Computed values

C at the Si site near the SiO2/polar 4H-SiC interfaces, model no. 3 (SiO2 on carbon-face (000-1) 4H-SiC, site in the SiC 1.6 Å away from interface 2, with 4 nearest-neighbour C) was studied in HISS (remark: one site in one model; the same calculation in HSE06 missed its lab check), where its transition level above valence band of 4H-SiC (+2/0) equals 0.33 eV.